Computed values

We ran r²SCAN on BaLa2Pt9 (R-3m) and found that its bare intraband plasma frequency ħω_p is 3.06 eV, its minimum unscreened plasma energy over polarizations is 2.33 eV, its LSPR quality factor −ε′/ε″ (λ = 633 nm) is 0.11, its αs (opaque sample) is 41 %, its T_vis of a 10 nm film is 21 % and its width of the hyperbolic region is 0.00 eV.
We ran r²SCAN on full-Heusler Co2GeSc and found that its E_f is -0.41 eV atom⁻¹.
We ran r2SCAN+U on double perovskite CuIrO6Sr2 and found that its volume is 12.3 Å3/atom.
When Mo2PtTa3 (P4/mmm) is calculated with r²SCAN, the bulk modulus K is 245 GPa.
We ran r2SCAN+rVV10 on BiCa2Cl8Na (P2/m) and found that its mean Bader charge on sodium atoms is 0.89 e, its mean Bader charge on calcium atoms is 1.61 e, its mean Bader charge on bismuth atoms is 1.80 e and its mean Bader charge on chlorine atoms is -0.74 e.
We ran r²SCAN on Cu2Ga7La3 (R-3m) and found that its DOS(EF) is 0.40 per eV per atom.
When C7H6O3S (P21/c) is calculated with r2SCAN+rVV10, the first-neighbor distance r(C–H) is 1.08 angstrom, the first-neighbor distance r(C–O) is 1.23 angstrom, the shortest C–C bond length is 1.37 angstrom and the first-neighbor distance r(C–S) is 1.71 angstrom.
When Na15Sn4 (I-43d) is calculated with r²SCAN, the mean Bader charge on sodium atoms is 0.72 e and the mean Bader charge on tin atoms is -2.71 e.